| Formula | Symmetry | Case | Method | Remark | Result |
|---|---|---|---|---|---|
| orthorhombic TaW2 intermetallic | Fmmm, No. 69 | (001) surface, 20.2 Å thick | PBEsol | - | average DOS within approximately ±0.2 eV of the Fermi level 0.547 states/eV per atom |
| trigonal NbMoSSe3 | P3m1, No. 156 | neutral Se antisite on the S site, 24-atom simulation cell | GFN1-xTB (tight binding) | - | average DOS within approximately ±0.4 eV of the Fermi level 0.542 states/eV per atom |
| monoclinic titanium aluminum silicide Ti2Al3Si | Pm, No. 6 | - | PBE | - | average DOS within approximately ±0.4 eV of the Fermi level 0.602 states/eV per atom |
| Co2GeSi | P21 | (001) surface, 9.0 Å film | r2SCAN | - | WF 4.59 eV |
| 1T-TiSe2 | P-3m1, No. 164 | neutral H at an interstitial site, 27-atom simulation cell | PBE+D3(BJ) | - | average DOS within approximately ±0.4 eV of the Fermi level 0.349 states/eV per atom |
| monoclinic Mg2Be4P3N | Cm, No. 8 | - | PBEsol | - | computed smallest valence-to-conduction band gap at the same k-point 0.553 eV |
| rhombohedral thallium oxide Tl2O | R-3m, No. 166 | two-dimensional (2D) nanosheet, 3L | LDA | - | computed smallest valence-to-conduction band gap at the same k-point 0.746 eV |
| LiLa2FeO6 | R-3 | Mn substituting for Fe, 1 in 4 | PBEsol | doubtful: two programs disagree under PBEsol | computed HOMO-LUMO energy gap ΔEHL 0.000 eV |
| rhombohedral ordered Sn0.5Ge0.5S0.5Se0.5(11-20) surface | R3m, No. 160 | 4.0 Å thick | GLLB-SC | - | computed band gap 2.28 eV |
| monoclinic ordered WSe0.25Te1.75 | Cm, No. 8 | neutral O at an interstitial site, 24-atom cell, μi = μi(pure element) | rVV10 | - | formation energy -1.32 eV |
| K2Te | Fm-3m | (111) surface, 19.0 Å film | PBEsol | - | CBM depth below vacuum 1.49 eV |
| TiNbO4 | Imm2 | - | LDA | doubtful: it includes the strain energy of another functional's geometry | formation energy -3.05 eV per atom |